First-principles data

optB86b-vdW gives HfSSe (Se-Hf-S upward) on HfS$_{2}$, AbC BaC stacked heterobilayer (sites lettered from the bottom, anions in capitals, strained to a common lattice) (remark: not checked against measurements; sensitive to the choice of valence shells) a total energy minus that of the AbC AcB-stacked structure of 3.13 meV per unit cell and an interlayer distance between facing atomic planes of 3.085 angstrom.